Calculated properties

CdTe (F-43m) with Li on 1.56% of the Cd sites (2.3×10²⁰ cm⁻³), periodic array of neutral dopants, at the undoped r2SCAN+rVV10 lattice, no spin-orbit coupling by TASK on r2SCAN geometries (remark: the same calculation in HSE06 missed its lab check) → calculated change in the gap between the host-like VBM and CBM on doping 0.026 eV
InSb (F-43m) at a substitutional Cd doping level of 4.5×10²⁰ cm⁻³ (In-site dopant fraction x = 3.12%), ordered neutral dopants, r2SCAN+rVV10 lattice parameters of the pristine host, spin-orbit coupling neglected by LAK on r2SCAN geometries (remark: the same calculation in HSE06 missed its lab check) → calculated change in the gap between the host-like VBM and CBM on doping -0.005 eV
GaAs (F-43m) at a substitutional Tl doping level of 6.9×10²⁰ cm⁻³ (Ga-site dopant fraction x = 3.12%), without spin-orbit coupling, periodic arrangement of neutral dopant atoms, undoped bulk r2SCAN cell dimensions by TASK on r2SCAN geometries (remark: the same calculation in HSE06 missed its lab check) → calculated change in the gap between the host-like VBM and CBM on doping -0.065 eV
GaP (F-43m) at a substitutional O doping level of 7.7×10²⁰ cm⁻³ (P-site dopant fraction x = 3.12%), without spin-orbit coupling, periodic arrangement of neutral dopant atoms, undoped bulk r2SCAN cell dimensions by TASK on r2SCAN geometries (remark: not checked against measurements) → calculated change in the gap between the host-like VBM and CBM on doping 0.123 eV
InP (F-43m) at a substitutional Ca doping level of 6.1×10²⁰ cm⁻³ (In-site dopant fraction x = 3.12%), ordered neutral dopants, r2SCAN+rVV10 lattice parameters of the pristine host, spin-orbit coupling neglected by HSE06 on r2SCAN geometries (remark: this method missed its lab check) → calculated change in the gap between the host-like VBM and CBM on doping 0.046 eV
heavily Si-doped diamond (Fd-3m, doping concentration 2.8 × 10²¹ cm⁻³, 1.56% of C lattice sites), without spin-orbit coupling, periodic arrangement of neutral dopant atoms, undoped bulk r2SCAN cell dimensions by HSE06 on r2SCAN geometries (remark: this method missed its lab check; other states lie between the host-like edges) → calculated change in the gap between the host-like VBM and CBM on doping -0.181 eV
InAlP2:Zn (P-4m2, 12.5% of Al sites, [Zn] = 1.4×10²¹ cm⁻³), ordered alloy, periodic dopants in charge state q = 0, undoped lattice parameters from r2SCAN, w/o SOC by TASK on r2SCAN geometries (remark: the same calculation in HSE06 missed its lab check; the band edge that is followed isn't the host's outermost in this method) → calculated change in the gap between the host-like VBM and CBM on doping -0.011 eV
cubic SrTiO3 (Pm-3m) with Nb on 12.5% of the Ti sites (2.1×10²¹ cm⁻³), periodic array of neutral dopants, at the undoped r2SCAN lattice, no spin-orbit coupling by TASK on r2SCAN geometries (remark: the same calculation in HSE06 missed its lab check; forms that distort the whole host were lower) → calculated change in the gap between the host-like VBM and CBM on doping 0.167 eV
InP (F-43m) with N on 1.56% of the P sites (3.1×10²⁰ cm⁻³), periodic array of neutral dopants, at the undoped r2SCAN+rVV10 lattice, no spin-orbit coupling by TASK on r2SCAN geometries (remark: the same calculation in HSE06 missed its lab check) → calculated change in the gap between the host-like VBM and CBM on doping -0.398 eV
MgZnO2:Al (space group Pmc2₁) with Al substituting 12.5% of Mg, [Al_Mg] = 2.6×10²¹ cm⁻³, ordered alloy, periodic dopants in charge state q = 0, undoped lattice parameters from r2SCAN, w/o SOC by DFT-r2SCAN (remark: the same calculation in HSE06 missed its lab check) → calculated change in the gap between the host-like VBM and CBM on doping -0.078 eV
In2O3 (Ia-3) doped with sulfur to 9.5×10²⁰ cm⁻³ (2.08% of the oxygen sites), without spin-orbit coupling, periodic arrangement of neutral dopant atoms, undoped bulk r2SCAN cell dimensions by LAK on r2SCAN geometries (remark: the same calculation in HSE06 missed its lab check; other states lie between the host-like edges) → calculated change in the gap between the host-like VBM and CBM on doping 0.111 eV
β-Ga2O3 (C2/m) containing La_Ga defects at 6.3×10²⁰ cm⁻³ (1.67% of all Ga sites), periodically repeated neutral dopants, site with 6 O neighbors, r2SCAN lattice constants of the pristine host, no SOC by LAK on r2SCAN geometries (remark: the same calculation in HSE06 missed its lab check; other states lie between the host-like edges) → calculated change in the gap between the host-like VBM and CBM on doping 0.072 eV